First-principles data

MgHf₇O₆N₆ (No. 205) by HSE06 → calculated E_gap 3.2 eV
Na2HgCd2Te4 (C2/c) by r2SCAN → calculated E_gap 1.8 eV